thermal ALD of Ru on Ru(10-15) from Ru(C6H6)(chd), then O3, then H2, doses: 10 Pa for 2 s then 100 Pa for 10 s then 100 Pa for 10 s, with 5 s purges, chd: 1,3-cyclohexadiene; a mean-field microkinetic model on optB88-vdW//rev-vdW-DF2 (worse than guessing on published processes) (remark: this model missed its lab check; every site acts as a step edge in the model; the precursor already loosens a ligand as it lands; the model has no sink for the precursor's carbon, so any that stays limits growth; the window has gaps; near this end, growth that counts as self-limited may still rise with the dose; near this end, a gap in growth may be false, as a full layer can jam in the model; near this end, the cycles swing, perhaps falsely, and their mean is taken); T_min of the ALD window (scan range 50–400 °C) 275 °C